DFT results

- gaseous CoCl2(SMe2)⁻, triplet, anion of: dichloro(dimethyl sulfide)cobalt: ωB97X-D3(BJ) Co-Cl distance (center to ligand) 2.264 Å, Co-S distance 2.312 Å, Cl-Co-Cl angle 154 degrees, Cl-Co-S angle 103 degrees
- the gas-phase oxidative addition Rh(CH2CHCH2)(CO)2 + CH3CH2I → Rh(CH2CHCH2)(C2H5)I(CO)2: transition-state theory with Eckart tunneling on ωB97M-V//ωB97X-D3(BJ) (remark: this method missed its lab check on rates; may be far slower at low pressure; backside and radical paths weren't searched) log10 of the reaction probability per collision (100 °C, high-pressure limit) -26.4, log10 of the reaction probability per collision (200 °C, high-pressure limit) -22.1, log10 of the reaction probability per collision (300 °C, high-pressure limit) -19.2, log10 of the reaction probability per collision (400 °C, high-pressure limit) -17.2
- H interstitial in 1:3:6 (In:Ga:Zn) amorphous In-Ga-Zn oxide, S1 (154-atom structural model): HISS + transition-state theory with r²SCAN prefactors (remark: a learned potential made the glass; the activation energy is too high, to judge by measurements) activation energy of the defect's diffusivity (charge +1, 100 to 400 °C) 1.22 eV, log10 of the diffusivity's Arrhenius prefactor in cm²/s (charge +1, 100 to 400 °C) -1.6
- FeSi-type RhSn, r2SCAN-relaxed structure: r²SCAN + Boltzmann transport with a constant mean free path (remark: not checked against measurements) transverse orbital magnetoresistance Δρ/ρ (averaged over three axes, with field times mean free path at 100 T nm) 2.3 %, transverse orbital magnetoresistance Δρ/ρ (averaged over three axes, with field times mean free path at 1000 T nm) 110 %, longitudinal orbital magnetoresistance Δρ/ρ (averaged over three axes, with field times mean free path at 100 T nm) 0.47 %, longitudinal orbital magnetoresistance Δρ/ρ (averaged over three axes, with field times mean free path at 1000 T nm) 11 %
- slab model of the monoclinic HfO₂ (100) surface (P21/c, free-standing, 6 cation layers), 1 substitutional (NH)_O per 27 Å² of each surface: r²SCAN+rVV10 (remark: not checked against measurements) surface stress along the cell's 5.18 Å edge (positive if tensile) -0.54 N/m, surface stress perpendicular to the cell's 5.18 Å edge (positive if tensile) -2.22 N/m, magnitude of the shear surface stress along the cell's 5.18 Å edge 0.48 N/m
- clean silicon (001) surface with a 2×1 reconstruction, reaction C2H2(g) → C2H2* (addition to dangling bonds; one C atom bonds to each site) at neighbouring atoms of two dimers in one row (bare Ge and bare Ge), in-plane supercell area 2.36 nm²: RPBE//r²SCAN+rVV10 (remark: not checked against measurements) adsorption energy before reaction (negative if bound) -0.05 eV
- Sc-substituted wurtzite AlN (8.33% cation-site substitution), biaxially strained (-1%) (0001) film, single Al₄₄Sc₄N₄₈ SQS, coherent polarization reversal through the layered hexagonal phase: GGA-PBEsol spontaneous polarization (half the charge switched along c) 133.5 μC/cm²
- wurtzite ZnO, (0001) film at 0% biaxial strain, lowest unconstrained path found for polarization reversal in 48 formula units: r²SCAN+rVV10 (remark: not checked against measurements) switching barrier 69.5 meV per formula unit
- ScAl₇N₈ [Cm, #8], Mg-for-Al substitution, chemically ordered alloy, 2a site, 4 N neighbors, mean bond length 1.91 Å, elemental reservoirs: r²SCAN with HSE06 band edges (remark: not checked against measurements) formation energy with Fermi level in mid gap 1.65 eV, most stable charge with Fermi level in mid gap -1 e
- gas-phase bond fission of MoHCl₂ yielding MoCl₂ + H: ωB97M-V//ωB97X-D3(BJ) (remark: not checked against measurements) bond dissociation energy at 0 K 2.47 eV
- an adlayer of atomic N on N/Ti-terminated TiN(100), 1.07 nm² cell: RPBE//rev-vdW-DF2 (remark: not checked against measurements; the surface itself rearranges) mean formation energy per adsorbate (3.7 per nm², against N2(g)) 1.32 eV, mean formation energy per adsorbate (5.6 per nm², against N2(g)) 1.41 eV, mean formation energy per adsorbate (7.5 per nm², against N2(g)) 1.47 eV, mean formation energy per adsorbate (9.3 per nm², against N2(g)) 1.48 eV, mean formation energy per adsorbate (11.2 per nm², against N2(g)) 1.51 eV
- CsCl-type RuAl(110) under a thin melt-quenched SiO2 layer deposited with about 4 extra O atoms per nm², 43 atoms/nm² layer, averaged over 2 samples, 101 Å² surface cell: PBEsol + Boltzmann transport (remark: the same calculation in r2SCAN missed its lab check on pure metals; a learned potential made the layer) diffuseness 1 - p of electron scattering (share of drift momentum lost, 0 if specular) 0.725, added resistivity times thickness per surface of a thick film (averaged over current directions) 7.88 μΩ cm nm, added resistivity times thickness per surface of a thick film (current along [001]) 4.10 μΩ cm nm, added resistivity times thickness per surface of a thick film (current along [1-10]) 11.67 μΩ cm nm